ScIr3Al2 (P4/mmm)
functional: r2SCAN
optical reflectivity R at 450 nm: 43 %
optical reflectivity R at 550 nm: 45 %
optical reflectivity R at 633 nm: 50 %
optical reflectivity R at 650 nm: 50 %